First-principles data

Compound, System, Theory, Remark, Result
"thermal atomic layer deposition of Ru on Ru(0001) using RuF5, NH3 and H2, pulsed in that order", "doses: 10 Pa for 2 s then 100 Pa for 10 s then 100 Pa for 10 s, with 5 s purges", a mean-field microkinetic model on r2SCAN+rVV10//rev-vdW-DF2 (worse than guessing on published processes), this model missed its lab check; self-limited growth, net Ru growth per cycle (100 °C) 1.7 atoms/nm²; net Ru growth per cycle (400 °C) 0.77 atoms/nm²
"AB-type thermal ALD cycle (A = Ru(CO)5, B = SiH3Cl) for RuSi on the Ru/Si termination of CsCl-type RuSi(110)", "doses: 10 Pa for 2 s then 100 Pa for 10 s, with 5 s purges", a mean-field microkinetic model on optB88-vdW//rev-vdW-DF2 (worse than guessing on published processes), "this model missed its lab check; growth from the precursor alone may be false; the model has no sink for the precursor's carbon, so any that stays limits growth; saturation is unsure, as dense layers rebuild the surface; unlimited, CVD-like growth from an endless supply of gas, off the film's composition, with solid C favoured", net Ru growth per cycle (100 °C) 1.5 atoms/nm²; net Si growth per cycle (100 °C) 0.00 atoms/nm²; net Ru growth per cycle (200 °C) 390 atoms/nm²; net Si growth per cycle (200 °C) 0.00 atoms/nm²; net Ru growth per cycle (400 °C) 130000 atoms/nm²; net Si growth per cycle (400 °C) 200000 atoms/nm²